Calculated properties

1. rocksalt ScN [Fm-3m], substitutional silicon impurity at the nitrogen site (Si(N)), sublattice concentration 1/16: MACE-MPA-0 (machine-learned potential) energy of substitution 6.16 eV
2. Ge7Si [Amm2], substitutional boron impurity at the silicon site (B(Si)), sublattice concentration 1/4: GGA-PBE (remark: doubtful: it includes the strain energy of another functional's geometry) energy of substitution 0.91 eV
3. Ga3InSe4 [P3m1], substitutional lead impurity at the gallium site (Pb(Ga)) (site 3 of 3), sublattice concentration 1/12: GGA-PBEsol (remark: doubtful: it includes the strain energy of another functional's geometry) energy of substitution 1.57 eV
4. TaSi2 [P3112], Mo substituting for Ta, 1 in 9: GGA-PBEsol energy of substitution 0.13 eV